At the PW91 level, the rhombohedral ordered In0.5Ga0.5Bi (11-20) surface (R-3m) (slab thickness = 4.3 Å) shows a work function φ of 4.31 eV. According to PBE, the orthorhombic La2PtAlSi2 (100) surface (Imm2) (slab thickness = 4.3 Å) has a work function φ of 2.83 eV. At the PBEsol level, the orthorhombic ordered NbAs0.5P0.5 (010) surface (Imm2) (slab thickness = 15.3 Å) shows a work function φ of 4.58 eV. At the PBEsol level, the orthorhombic HfPtSi (001) surface (Pnma) (slab thickness = 11.3 Å) shows a work function φ of 4.21 eV. At the PBEsol level, the hexagonal HfWN2 (11-20) surface (P-6m2) (slab thickness = 5.8 Å) shows a work function φ of 4.15 eV. According to optB86b-vdW, the monoclinic TiTaSiGe (010) surface (Cm) (slab thickness = 3.6 Å) has a work function φ of 4.17 eV. At the r²SCAN level, the monoclinic PtCu (100) surface (C2/m) (slab thickness = 14.6 Å) shows a work function φ of 4.76 eV. According to LDA, the (100) surface of V3B4 (Immm) (7.4 Å film) has a work function φ of 4.99 eV. According to PBE, the tetragonal CoNiSi4 (101) surface (P4/mmm) (slab thickness = 9.3 Å) has a work function φ of 5.01 eV. In experiments on TiN (Fm-3m), the work function is 3.75 eV. According to LDA, the rock-salt TiN (110) surface (slab thickness = 6.0 Å) has a work function φ of 3.56 eV. According to LDA, an isolated sheet of rhombohedral GeIn2Te4 (R3m) (2-layer) (remark: doubtful) has a work function φ of 5.27 eV. According to r²SCAN, a (100)-cut slab of TiSi (~7 Å thick, outermost Ti replaced by Hf) has a work function φ of 3.61 eV. At the PBE level, the (100) surface of Nb2CN (Imm2) (9.0 Å film) shows a work function φ of 3.97 eV. According to rev-vdW-DF2, an isolated sheet of monoclinic TaMoO4 (Pm) (2-layer) has a work function φ of 7.55 eV. At the r²SCAN level, the tetragonal Mo2Cr (110) surface (I4/mmm) (slab thickness = 8.7 Å) (remark: doubtful) shows a work function φ of 4.68 eV. According to vdW-DF-cx, the hexagonal LaAu3 (0001) surface (P63/mmc) (slab thickness = 9.4 Å) has a work function φ of 3.69 eV.